Crystal	Symmetry	Theory	Volume [Å^3/atom]
Sr₂Au₂AsP	Amm2, no. 38	DFT-PBEsol	24.6
CaLaAl₂Si₂	C2/m, no. 12	DFT-PBEsol	22.0